Relaxed structures from a DFT study of the aqueous oxidation of the Ge-Ge bond of GeH2(OH)-GeH3 (a cluster model of germanium) by H2SO5; 3 further explicit waters, its parts already together, multistep oxidation

They can include metastable forms and fragments. Learned potentials proposed many of the starting structures.

The reactants' complex (2 Ge, 14 H, 9 O and 1 S atoms, singlet), relaxed in B3LYP-D4 in a continuum of water:
26
pbc="F F F"
O -0.988 0.94 -1.412
Ge -2.391 0.582 -0.171
Ge -2.73 -1.83 -0.21
O 0.515 -0.527 1.483
O 1.843 -1.035 1.705
S 2.645 -1.221 0.259
O 1.801 -2.087 -0.551
O 3.862 -1.829 0.748
O 2.804 0.114 -0.3
O 0.64 2.059 2.259
O 0.996 2.21 -0.488
O 0.044 -1.156 -2.447
H -0.195 1.496 -1.026
H -3.53 1.435 -0.753
H -1.84 1.197 1.122
H -3.82 -2.158 0.824
H -1.421 -2.546 0.15
H -3.2 -2.242 -1.614
H 0.596 0.417 1.795
H 1.363 2.333 2.847
H 0.553 -0.952 -3.246
H -0.176 2.351 2.696
H 1.678 1.502 -0.499
H 0.828 2.341 0.472
H -0.576 0.103 -1.847
H 0.701 -1.496 -1.795

The products' complex (2 Ge, 14 H, 9 O and 1 S atoms, singlet), relaxed in B3LYP-D4 in a continuum of water:
26
pbc="F F F"
O 0.963 0.956 1.626
Ge 0.507 2.576 0.922
Ge -4.238 -1.088 0.515
O 0.439 2.332 -0.872
O -0.488 -1.86 -1.184
S -1.378 -0.922 -0.502
O -2.791 -1.595 -0.57
O -1.059 -0.759 0.923
O -1.484 0.363 -1.196
O 2.875 -0.222 0.383
O 1.945 -2.551 -0.145
O 2.719 1.168 -1.761
H 0.227 0.31 1.492
H -0.883 2.945 1.443
H 1.685 3.503 1.189
H -5.393 -1.731 -0.25
H -3.948 -1.715 1.879
H -4.235 0.442 0.51
H -0.272 1.685 -1.093
H 2.878 0.282 -0.516
H 2.146 0.247 0.936
H 2.528 -1.173 0.194
H 1.033 -2.372 -0.48
H 1.829 -3.096 0.649
H 2.529 0.641 -2.553
H 1.867 1.632 -1.538

The products' complex (2 Ge, 14 H, 9 O and 1 S atoms, singlet), relaxed in B3LYP-D4 in a continuum of water:
26
pbc="F F F"
O 0.107 -1.271 -1.591
Ge 0.982 0.292 -1.577
Ge -1.671 2.053 -0.41
O 0.072 1.325 -0.311
O -1.347 -1.473 1.619
S -0.205 -2.371 1.749
O 1.032 -1.639 2.081
O 0.039 -3.025 0.318
O -0.427 -3.517 2.615
O -2.382 -0.984 -2.548
O 3.59 1.973 1.112
O 1.07 1.009 1.968
H -0.813 -1.197 -1.971
H 2.352 0.057 -0.967
H 0.769 1.052 -2.879
H -1.734 2.521 -1.862
H -1.611 3.159 0.641
H -2.605 0.891 -0.073
H 0.449 1.227 0.663
H 0.576 1.406 2.702
H -2.809 -1.815 -2.808
H -2.933 -0.639 -1.826
H 2.735 1.64 1.456
H 3.636 1.621 0.21
H 0.09 -2.316 -0.408
H 1.038 0.02 2.097

An intermediate (2 Ge, 14 H, 9 O and 1 S atoms, singlet), relaxed in B3LYP-D4 in a continuum of water:
26
pbc="F F F"
O -1.931 2.939 0.924
Ge -0.493 1.488 0.486
Ge -1.9 -0.427 1.019
O 1.28 0.173 -0.059
O 0.919 -0.676 -1.161
S 2.049 -0.521 -2.392
O 1.449 -1.436 -3.339
O 2.04 0.877 -2.766
O 3.311 -0.965 -1.816
O 3.564 -2.979 0.098
O -4.188 2.346 -0.268
O 1.923 -1.541 1.686
H -2.816 2.75 0.473
H -0.379 2.007 -0.946
H 0.474 2.072 1.519
H -2.593 -0.141 2.363
H -1.056 -1.706 1.12
H -2.965 -0.58 -0.083
H 1.539 -0.519 0.679
H 3.498 -2.359 -0.661
H -2.12 3.03 1.873
H 3.202 -3.817 -0.229
H -4.295 2.8 -1.12
H -4.144 1.402 -0.494
H 2.506 -2.171 1.18
H 1.126 -2.046 1.914

An intermediate (2 Ge, 14 H, 9 O and 1 S atoms, singlet), relaxed in B3LYP-D4 in a continuum of water:
26
pbc="F F F"
O -3.072 3.149 -0.213
Ge -1.537 1.151 -0.525
Ge -1.067 1.453 1.843
O -0.335 -0.3 -1.028
O -0.6 -1.436 -0.17
S -1.01 -2.761 -1.089
O -1.218 -3.714 -0.018
O -2.189 -2.392 -1.845
O 0.153 -3.032 -1.928
O 2.75 -2.552 -1.163
O 2.839 0.764 1.549
O 2.2 -0.082 -0.807
H -3.748 2.978 0.463
H -0.922 2.115 -1.545
H -2.871 0.516 -0.93
H -0.386 2.818 2.047
H -0.139 0.336 2.355
H -2.388 1.421 2.633
H 1.177 -0.102 -0.887
H 1.842 -2.859 -1.398
H -2.592 3.926 0.116
H 2.983 -3.028 -0.35
H 3.125 1.692 1.533
H 2.062 0.752 2.134
H 2.501 -1.064 -0.901
H 2.442 0.251 0.126

An intermediate (2 Ge, 14 H, 9 O and 1 S atoms, singlet), relaxed in B3LYP-D4 in a continuum of water:
26
pbc="F F F"
O -1.42 1.307 0.726
Ge 0.042 0.008 1.565
Ge 1.835 1.636 1.32
O -2.331 -0.378 -2.569
O -1.011 -0.817 -2.197
S 0.113 0.362 -2.537
O 0.039 0.601 -3.962
O 1.304 -0.333 -2.085
O -0.263 1.521 -1.735
O 2.544 -2.043 -0.131
O -3.515 -0.156 -0.129
O 1.485 -1.528 2.264
H -1.07 1.537 -0.17
H -0.297 -1.048 0.516
H -0.721 -0.089 2.888
H 1.248 3.015 0.976
H 2.802 1.183 0.216
H 2.586 1.707 2.662
H -2.77 -0.285 -1.678
H 2.071 -1.443 -0.744
H -2.254 0.802 0.53
H 3.479 -1.804 -0.224
H -4.397 0.249 -0.148
H -3.635 -1.014 0.312
H 1.986 -1.774 1.433
H 2.148 -1.215 2.902
